Computed values

cubic AlN (F-43m, cubic), Ga_Al at the ISF on the (111) plane, 0 charge state, referenced to the corresponding site in the bulk | HSE06 on r²SCAN geometries (VASP) (remark: not checked against measurements) | site energy (0.3 Å from the fault's middle towards the cation face, in hexagonal stacking): 0.063 eV | site energy (2.2 Å from the fault's middle towards the anion face, in hexagonal stacking): 0.020 eV | site energy (4.7 Å from the fault's middle towards the anion face, in cubic stacking): 0.002 eV
CdSe (P63mc), O on Se's site at the I2 stacking fault on (0001), charge 0, relative to its site in the bulk | HSE06 on r²SCAN geometries (VASP) (remark: not checked against measurements) | site energy (0.4 Å from the fault's middle towards the anion face, in cubic stacking): 0.028 eV | site energy (3.1 Å from the fault's middle towards the cation face, in cubic stacking): 0.027 eV | site energy (4.0 Å from the fault's middle towards the anion face, in hexagonal stacking): -0.001 eV
cubic ScAl3 (Pm-3m, cubic), Cu_Al at the (111) CTB, mirror twin, relative to the corresponding bulk site | r²SCAN (VASP) (remark: not checked against measurements) | site energy (0.0 Å from the fault's middle, beside 8 Al and 4 Sc): -0.117 eV | site energy (2.3 Å from the fault's middle, beside 8 Al and 4 Sc): 0.034 eV | site energy (4.7 Å from the fault's middle, beside 8 Al and 4 Sc): 0.007 eV
cubic Ag (Fm-3m, cubic), P_Ag at the (111) CTB, with respect to the same site in the bulk | RPBE on rescaled r²SCAN geometries (VASP) (remark: not checked against measurements) | site energy (0.0 Å from the fault's middle, in hexagonal stacking): -0.015 eV | site energy (2.4 Å from the fault's middle, in cubic stacking): -0.007 eV
cubic Ir (Fm-3m, cubic), Sn solute atom at the (111) surface, with respect to substitutional Sn on a mid-terrace top-layer Ir site, unreconstructed stepped (332) surface with 12.5 Å wide terraces separated by close-packed, {111}-microfaceted B steps, one Sn every 8.1 Å along the step direction | RPBE on rescaled PBEsol geometries (remark: not checked against measurements) | site energy (in place of a step-edge Ir atom): -0.76 eV | site energy (in place of a top-layer Ir atom at the step's foot): 1.21 eV | site energy (attached to the step as an adatom, with the extra Ir atom at the bulk's energy): -0.71 eV | site energy (as an adatom on the terrace, with the extra Ir atom at the bulk's energy): -0.20 eV